Computed values

| Crystal | Symmetry | System | Method | Remark | Result |
|---|---|---|---|---|---|
| orthorhombic GaIn5P5Sb | Pmm2 | neutral indium-site vacancy (site 2 of 5), calculated in a cell of 24 atoms | r2SCAN+D3(BJ)-ATM | doubtful | net spin magnetic moment per cell 0.271 Bohr magnetons; maximum spin magnetic moment on a single atom 0.033 Bohr magnetons |
| wurtzite-stannite Cu2ZnGeS4 | Pmn21 | Ir substituting for Zn, 1 in 4 | PBEsol | doubtful: the moment doesn't fit the electron count, so bands are partly filled on this k-mesh | net spin magnetic moment per cell 0.617 Bohr magnetons; maximum spin magnetic moment on a single atom 0.206 Bohr magnetons |
| tetragonal GeSe2 | I-42d | iodine replacing selenium, 1 out of 32 | r2SCAN+rVV10 | - | net spin magnetic moment per cell 1 Bohr magnetons; maximum spin magnetic moment on a single atom 0.114 Bohr magnetons |
| Ag3VF8 | C222 | neutral Ag vacancy (2-fold site), 36-atom cell | PBEsol | doubtful | net spin magnetic moment per cell 0.610 Bohr magnetons |
| cubic Ni4Ti3HfSi4 | P-43m | neutral nickel on the titanium site, calculated in a cell of 24 atoms | PBEsol | doubtful: the moment doesn't fit the electron count, so bands are partly filled on this k-mesh | net spin magnetic moment per cell 2.487 Bohr magnetons; maximum spin magnetic moment on a single atom 0.787 Bohr magnetons |
| cubic Ni2SiO4 | Fd-3m | hydrogen replacing oxygen, 3.12% H substitution | PBEsol | - | net spin magnetic moment per cell 31 Bohr magnetons; maximum spin magnetic moment on a single atom 1.581 Bohr magnetons |
| cubic perovskite SrSiO3 | - | copper replacing silicon, 1 out of 8 | r²SCAN | doubtful: the moment doesn't fit the electron count, so bands are partly filled on this k-mesh | net spin magnetic moment per cell 2.331 Bohr magnetons; maximum spin magnetic moment on a single atom 1.069 Bohr magnetons |
| chalcopyrite AlAgSe2 | I-42d | cobalt replacing aluminum, 25% Co substitution | HSE06 | doubtful | net spin magnetic moment per cell 2 Bohr magnetons |
| monoclinic ZrO2 | P2_1/c | tungsten replacing zirconium, 1 out of 8 | PBEsol | - | net spin magnetic moment per cell 2 Bohr magnetons |
| trigonal Al3NP2 | P3m1 | neutral phosphorus-site vacancy (site 1 of 4), calculated in a cell of 48 atoms | TM | doubtful | net spin magnetic moment per cell 0.500 Bohr magnetons; maximum spin magnetic moment on a single atom 0.021 Bohr magnetons |
| tetragonal MnYbSb2 | P4/nmm | cadmium replacing antimony (8-fold site), 1 out of 16 | HSE06 | doubtful; 4f moments left out | net spin magnetic moment per cell 0.250 Bohr magnetons; maximum spin magnetic moment on a single atom 4.302 Bohr magnetons |
| trigonal HfSr3Ge2O9 | P-3m1 | gallium replacing germanium, 1 out of 6 | r²SCAN | doubtful | net spin magnetic moment per cell 0.993 Bohr magnetons |
| ordered GaSe0.5S0.5 | - | iodine replacing selenium in a sheet, 1 out of 8 | r²SCAN | - | net spin magnetic moment per cell 1 Bohr magnetons; maximum spin magnetic moment on a single atom 0.130 Bohr magnetons |
| 3R-CuLaO2 | - | cadmium replacing copper, 12.5% Cd substitution | r2SCAN+D4 | - | net spin magnetic moment per cell 1 Bohr magnetons; maximum spin magnetic moment on a single atom 0.145 Bohr magnetons |
| orthorhombic AgCNS | Pnnm | selenium replacing nitrogen, 1 out of 8 | PBEsol | - | net spin magnetic moment per cell 1 Bohr magnetons; maximum spin magnetic moment on a single atom 0.318 Bohr magnetons |
| orthorhombic V2Ni3O8 | Cmce | cobalt replacing vanadium, 1 out of 4 | HLE16 | - | net spin magnetic moment per cell 18 Bohr magnetons; maximum spin magnetic moment on a single atom 2.773 Bohr magnetons |
| rhombohedral Al2Ga3ScN6 | R3 | carbon replacing nitrogen (site 2 of 4), 1 out of 24 | r2SCAN+rVV10 | - | net spin magnetic moment per cell 1 Bohr magnetons; maximum spin magnetic moment on a single atom 0.383 Bohr magnetons |
| wolframite-type TaScO4 | P2/c | hafnium replacing tantalum, 25% Hf substitution | LDA | - | net spin magnetic moment per cell 0.971 Bohr magnetons; maximum spin magnetic moment on a single atom 0.105 Bohr magnetons |
| orthorhombic AlB4N5 | Imm2 | neutral aluminum-site vacancy, calculated in a cell of 50 atoms | r2SCAN+rVV10 | - | net spin magnetic moment per cell 1 Bohr magnetons; maximum spin magnetic moment on a single atom 0.280 Bohr magnetons |
| B3Si | C2/m | Zn substituting for B (site 4 of 4), 1 in 48 | HSE06 | - | net spin magnetic moment per cell 1 Bohr magnetons; maximum spin magnetic moment on a single atom 0.181 Bohr magnetons |
| Rb2CdPb | Cmcm | neutral Pb vacancy, 32-atom cell | r²SCAN | doubtful: the moment doesn't fit the electron count, so bands are partly filled on this k-mesh | net spin magnetic moment per cell 0.730 Bohr magnetons; maximum spin magnetic moment on a single atom 0.038 Bohr magnetons |
| hawleyite (CdS) | - | palladium replacing cadmium, 1 out of 16 | HSE06 | - | net spin magnetic moment per cell 2 Bohr magnetons; maximum spin magnetic moment on a single atom 1.036 Bohr magnetons |
| tetragonal IrCrTi2 | P4/mmm | manganese replacing chromium, 25% Mn substitution | HSEsol | doubtful | net spin magnetic moment per cell 2.608 Bohr magnetons; maximum spin magnetic moment on a single atom 2.017 Bohr magnetons |
| rhombohedral Al2Bi2SrO7 | R32 | neutral bismuth-site vacancy, calculated in a cell of 48 atoms | r²SCAN | - | net spin magnetic moment per cell 3 Bohr magnetons; maximum spin magnetic moment on a single atom 0.733 Bohr magnetons |